DFT results

(101) face of alpha-cristobalite SiO2 carrying 4.9 hydroxyls per square nanometre as single silanols, Cl atom (bonded to Al) of intact adsorbed AlCl3, coverage 0.61 × 10¹⁴ cm⁻²; PBEsol ΔSCF on r²SCAN+rVV10 geometries (remark: its lab check passed, but had no case like this); core-level Cl 2p3/2 binding energy (from the vacuum level of the adsorbate-free surface, calibrated to one measured line) 204.76 eV
amorphous Al2O3 with 7.2 OH groups/nm², Cl atom (no bond to the surface; accepting 3 H bonds from O) of reacted SiMe3Cl (split into C3H9Si (on O) and Cl (with no bond to the surface)), coverage 0.90 × 10¹⁴ cm⁻²; r²SCAN ΔSCF on r²SCAN+rVV10 geometries (remark: its lab check passed, but had no case like this; one small patch, and a learned potential made the glass; the surface is metastable, as it has a lower form; other products may be lower); core-level Cl 2p3/2 binding energy (from the vacuum level of the adsorbate-free surface, calibrated to one measured line) 203.17 eV
Ru(0001) with a quarter monolayer of atomic oxygen adsorbed at hcp hollows in a (2×2) arrangement, Cl atom (bonded to 3 Ru of the surface) of reacted MoCl5 (split into Cl4Mo (on Ru) and Cl (on Ru)), coverage 0.99 × 10¹⁴ cm⁻²; RPBE ΔSCF on r²SCAN+rVV10 geometries (remark: its lab check passed, but had no case like this; other products may be lower); core-level Cl 2p3/2 binding energy (from the Fermi level, calibrated to one measured line) 198.45 eV
(110) surface of molybdenum with a 2×1 superstructure of oxygen in threefold hollows at half-monolayer coverage, Cl atom (in Cl3Hf; bonded to Hf, and to Mo of the surface) of reacted HfCl4 (split into Cl3Hf (on Mo and O) and Cl (on Mo)), coverage 0.89 × 10¹⁴ cm⁻²; RPBE ΔSCF on r²SCAN+rVV10 geometries (remark: its lab check passed, but had no case like this; other products may be lower); core-level Cl 2p3/2 binding energy (from the Fermi level, calibrated to one measured line) 199.06 eV